ωB97M-V//ωB97X-D3(BJ) predicts that the gas-phase dissociative ionization e⁻ + SnPhCl3 → SnPhCl2⁺ + Cl + 2 e⁻ (remark: not checked against measurements) has a thermochemical threshold energy at 0 K of 11.19 eV. PBE0-D3(BJ)//ωB97X-D3(BJ) predicts that the gas-phase ion-pair formation e⁻ + Mg(NH2)(NEt2) → Mg(NH2)⁻ + NEt2⁺ (rearranged) + e⁻ (remark: not checked against measurements) has a thermochemical threshold energy at 0 K of 7.01 eV. B2GP-PLYP-D3(BJ)//ωB97X-D3(BJ) predicts that the gas-phase dissociative electron attachment e⁻ + Ta(NH2)3 → Ta(NH2)2⁻ + NH2 (remark: not checked against measurements; spin-contaminated) has a thermochemical threshold energy at 0 K of 4.16 eV. r2SCAN-D4//ωB97X-D3(BJ) predicts that the gas-phase dissociative electron attachment e⁻ + InBr3(OMe2) → InBr2(OMe2) + Br⁻ (remark: not checked against measurements) has a thermochemical threshold energy at 0 K of 0.05 eV.